## CH3OH/Mo(111) adsorption system
rev-vdW-DF2 results
minimum bond length from adsorbed-species oxygen to surface molybdenum: 2.26 Å
r(C–H) within the adsorbate: 1.10 Å
r(C–O) within the adsorbate: 1.45 Å
r(O–H) within the adsorbate: 0.99 Å